Computed values

formula & system & functional & remark & stable defect charge from VBM to CBM of amorphous InGaZnO$_4$ [e] \\
\hline
Ga_Al near the a-Al$_2$O$_3$/a-InGaZnO$_4$ interface & at a depth of 1.3 Å in amorphous Al$_2$O$_3$ from interface 2, 4-fold coordinated by O & HISS & one site in one model; shallow levels aren't counted & 0.00 \\
Hf_Ga near the a-HfO$_2$/a-InGaZnO$_4$ interface & at a depth of 2.2 Å in amorphous InGaZnO$_4$ from interface 1, 5-fold coordinated by O & r2SCAN & one site in one model; shallow levels aren't counted & 1 \\